Crystal & System & Method & Remark & Result \\
\hline
Mo–O bond cleavage in MoO2(OH)-OMoO2OH (MoO3 cluster model) by two HF molecules in aqueous solution & 3 further explicit waters, etchant at 1 mol/L, its parts already together, a path on which the metal first binds the new group & r²SCAN-D4/SMD//B3LYP-D4 & this method missed its lab check; a lower path may exist; the metal has fewer neighbors than in many solids, so may react far more easily than its film; the metal may hold too few waters; ωB97M-V's barriers on metals are below measured ones; forms with a further bridge, which can be much lower, were left out & overall free-energy barrier ΔG‡ (25 °C, largest climb from the reactants or any earlier minimum) 29.0 kJ/mol; log₁₀(k_TST/s⁻¹) per bond (25 °C, [preassociated etchant] = 1 M) 7.7 \\
HF attack on cluster-modeled low-k organosilicate (Si(CH3)(OH)2-OSiH3) in water with Si-O bond rupture & 1 further explicit water, etchant at 1 mol/L, associative path & ωB97M-V/SMD//B3LYP-D4 & this method missed its lab check & overall free-energy barrier ΔG‡ (25 °C, largest climb from the reactants or any earlier minimum) 86.2 kJ/mol; log10 of the pseudo-first-order Eyring rate constant per bond in s⁻¹ at 25 °C and 1 mol/L etchant -2.3; log10 k_Eyring (second order, per bond, k in L mol⁻¹ s⁻¹, dilute limit, 25 °C) -2.3 \\
H2SO5-mediated oxidation of the SiGe model compound Si(GeH3)3–H at the Si–H bond in water & 3 further explicit waters, etchant at 1 mol/L, its parts already together, one-step oxidation & LC-ωPBE-D3(BJ)/SMD//B3LYP-D4 & this method missed its lab check; B3LYP-D4 and ωB97M-V disagree, so the saddle may be misplaced & overall free-energy barrier ΔG‡ (25 °C, largest climb from the reactants or any earlier minimum) 150.4 kJ/mol; log₁₀(k_TST/s⁻¹) per bond (25 °C, [preassociated etchant] = 1 M) -13.5 \\
the aqueous cleavage of the Zn-S bond of Zn(OH)(H2O)2-SH (a cluster model of ZnS) by HCl & 3 further explicit waters, etchant at 1 mol/L, its parts already together, a path on which the metal first binds the new group & LC-ωPBE-D3(BJ)/SMD//B3LYP-D4 & this method missed its lab check; the metal has fewer neighbors than in many solids, so may react far more easily than its film; the metal may hold too few waters; ωB97M-V's barriers on metals are below measured ones & overall free-energy barrier ΔG‡ (25 °C, largest climb from the reactants or any earlier minimum) 68.2 kJ/mol; log₁₀(k_TST/s⁻¹) per bond (25 °C, [preassociated etchant] = 1 M) 0.8 \\